First-principles data

Formula & Space group & Theory & Nearest neighbours (In–S) [Å] & Nearest neighbours (Mg–S) [Å] & Nearest neighbours (Y–S) [Å] \\
\hline
YMgInS4 & Imma & r2SCAN & 2.48 & 2.62 & 2.71 \\